{"compound": "Bi2PrO4Br", "space_group": "No. 123", "method": "DFT (r2SCAN)", "number of 5d electrons per praseodymium atom in filled states": 1.1, "occupied Pr 5d band centre relative to the VBM [eV]": -2.72, "number of 6s electrons per bismuth atom in filled states": 1.8, "occupied Bi 6s band centre relative to the VBM [eV]": -8.35, "number of 6p electrons per bismuth atom in filled states": 1.4, "occupied Bi 6p band centre relative to the VBM [eV]": -3.29}
{"compound": "Ca3NiSi3", "space_group": "C2/m", "method": "DFT (r2SCAN)", "plasma frequency ωp [eV]": 3.07, "root mean square (RMS) electron velocity on the Fermi surface [×10⁵ m/s]": 4.27, "bulk resistivity × electron mean free path [×10⁻¹⁶ Ω m²]": 23.8, "lowest Drude plasma frequency [eV]": 1.99, "maximum plasma energy ħω_p [eV]": 4.04, "resistivity × MFP along the best axis [×10⁻¹⁶ Ω m²]": 14.3}
{"compound": "Ba3CaY3Te8", "space_group": "R-3m", "method": "r2SCAN+rVV10", "spectral width of the indefinite-permittivity range [eV]": 0.00, "mean ε2 over 800–2500 nm (interband only, no Drude term)": 0.41}
{"compound": "BaAg6Ga2 intermetallic", "space_group": "No. 123", "method": "DFT (r2SCAN)", "imaginary part of the interband dielectric function at 0.5 eV": 64, "imaginary part of the interband dielectric function at 0.75 eV": 55, "imaginary part of the interband dielectric function at 1 eV": 35, "imaginary part of the interband dielectric function at 1.25 eV": 29, "imaginary part of the interband dielectric function at 1.5 eV": 21, "imaginary part of the interband dielectric function at 2 eV": 16}